Simulation summary

Task: estimate the PBEsol result for Zn diffusion along the Σ13 (320)[001] symmetric tilt grain boundary in fcc Cu (remark: the same calculation in r2SCAN missed its lab check).
Answer: migration barrier of the Zn_Cu–V_Cu complex in the [001] direction 0.64 eV, migration barrier of the Zn_Cu–V_Cu complex in the [2-30] direction 1.32 eV and barrier to zinc migration by an interstitial or interstitialcy mechanism along [001] 0.97 eV